DFT results

[r2SCAN+U] MgVO3 [Pnma]: VB1–VB2 splitting in the spin channel of the VBM = 0.00 eV
[r2SCAN+U] BaFe2O(BO3)2 [R32]: VB1–VB2 splitting in the spin channel of the VBM = 0.01 eV
[r2SCAN+U] MnZrO4 [P2/c]: VB1–VB2 splitting in the spin channel of the VBM = 0.04 eV
[r2SCAN] gamma-gadolinium trihydride: VB1–VB2 splitting in the spin channel of the VBM = 1.18 eV
[r2SCAN+U] double perovskite NaLaFeWO6: VB1–VB2 splitting in the spin channel of the VBM = 0.00 eV
[r2SCAN+U] Rb3MgMn2F9 [P-3m1]: VB1–VB2 splitting in the spin channel of the VBM = 0.00 eV
[r2SCAN+U] NiGaCrO4 [Imma]: VB1–VB2 splitting in the spin channel of the VBM = 0.24 eV
[r2SCAN+U] Zn2MnSbO6 [P21/m]: VB1–VB2 splitting in the spin channel of the VBM = 0.24 eV
[r2SCAN+rVV10] PbOsCl6 [C2/c]: VB1–VB2 splitting in the spin channel of the VBM = 0.00 eV
[r2SCAN] Ba4Cu3SnO9 [Pm-3n]: VB1–VB2 splitting in the spin channel of the VBM = 0.00 eV
[r2SCAN+rVV10] Rb2PbUS4 [P2/m]: VB1–VB2 splitting in the spin channel of the VBM = 0.31 eV
[r2SCAN+U+rVV10] Li2TlMnBr6 [R-3]: VB1–VB2 splitting in the spin channel of the VBM = 0.13 eV
[r2SCAN] Rb2PuO2F4 [C2/m]: VB1–VB2 splitting in the spin channel of the VBM = 0.31 eV, absolute energy difference between the majority- and minority-spin VBMs = 0.89 eV
[r2SCAN+rVV10] Tl2Np2HfS6 [C2/m]: VB1–VB2 splitting in the spin channel of the VBM = 0.00 eV
[r2SCAN+rVV10] Rb2CeScSe4 [P2/m]: VB1–VB2 splitting in the spin channel of the VBM = 1.45 eV, absolute energy difference between the majority- and minority-spin VBMs = 1.46 eV
[r2SCAN] Sr2NiNpS5 [Cmc21]: VB1–VB2 splitting in the spin channel of the VBM = 0.03 eV
[r2SCAN] GdHS [P-6m2]: VB1–VB2 splitting in the spin channel of the VBM = 1.14 eV
[r2SCAN] EuYF5 [C2/c]: VB1–VB2 splitting in the spin channel of the VBM = 0.00 eV
[r2SCAN] Ag2FeGeS4 [I-42m]: VB1–VB2 splitting in the spin channel of the VBM = 0.42 eV
[r2SCAN+rVV10] Rb2LiNp2S6 [C2/m]: VB1–VB2 splitting in the spin channel of the VBM = 0.24 eV
[r2SCAN+U] Sr3Fe2TeO9 [P-3c1]: VB1–VB2 splitting in the spin channel of the VBM = 0.00 eV
[r2SCAN+U] spinel cobalt rhodite: VB1–VB2 splitting in the spin channel of the VBM = 0.00 eV
[r2SCAN+rVV10] KNaRuBr6 [P312]: VB1–VB2 splitting in the spin channel of the VBM = 0.48 eV
[r2SCAN] Gd3BiO3 [C2/m]: VB1–VB2 splitting in the spin channel of the VBM = 0.02 eV